| Crystal | System | Method | Calculated min. direct gap [eV] |
|---|---|---|---|
| orthorhombic cesium lead bromide | uniaxial strain ∥ [100]: +2.4%, transverse dimensions constant | GGA-PBEsol | 2.878 |